First-principles data

* CsNi2Sn6 (P4/mbm): PBE ρ 6.37 g/cc, cohesive energy per atom 3.42 eV per atom, DOS(E$_{F}$) 0.48 per eV per atom
* Cs$_{2}$SnO$_{2}$ (P2$_{1}$/c): r²SCAN+rVV10 average volume per atom 27.5 Å^3/atom
* YReB$_{2}$ (Pnma): r²SCAN+rVV10 net magnetic moment μ 0.00 μB per atom
* cation-first junction between GaIn$_{3}$P$_{4}$ and underlying InAs held at +0% strain: VASP (PBE) (remark: positive if it keeps its carrier in the second material) VBM offset 0.134 eV, conduction band discontinuity 0.511 eV
* LuZrTe (100) (P4/nmm): r²SCAN+rVV10 work function Φ 3.47 eV
* La$_{2}$ScAlO$_{6}$ (R-3): r2SCAN ρ 6.14 g/cc, energy relative to competing phases 19 meV/atom, cohesive energy per atom 6.96 eV per atom
* Ag$_{9}$GaS$_{6}$ (P2$_{1}$3): HSE06 calculated E$_{g}$ 1.46 eV
* Ba$_{2}$Mn$_{2}$O$_{5}$ (Pbam): r²SCAN+U average volume per atom 14.1 Å^3/atom
* TlBiO$_{2}$ (I-4m2): r²SCAN+rVV10 enthalpy of formation -1.03 eV per atom
* trigonal cesium antimony chloride (P-3m1): r²SCAN+rVV10 net magnetic moment μ 0.00 μB per atom
* SnSe with 10^19 sodium dopant atoms per cubic centimetre, synthesized at 400 °C with the anion share set to 1: VASP (PBEsol with hybrid band edges) log10 of the free hole concentration p in cm⁻³ 19.03, log10 of the compensating charge concentration in cm⁻³ 13.09, chemical-potential supersaturation -0.223 eV
* SiPoO4 (I41/amd): r2SCAN average volume per atom 12.4 Å^3/atom
* Li-doped (10^20.6 cm⁻³) ZnTe alloyed with 10% ZnSe and grown at 1000 °C with an anion share of 1: our DFT code (r²SCAN) (remark: in holes, at the solubility limit) log₁₀(doping limit/cm⁻³) 20.49
* marcasite-type ruthenium diphosphide (110): r2SCAN specific surface energy 2.01 J m-2
* PdPtGe (201) (Pnma): r2SCAN work function Φ 4.81 eV
* PrNiH$_{3}$ (Cmcm), compare: mixture: RPBE against the same mixture RPBE energy relative to the mixture of competing phases 45 meV/atom